Calculated properties

According to r²SCAN, Li6Pd2O7 in P-1 has a formation energy per atom of -1.50 eV/atom.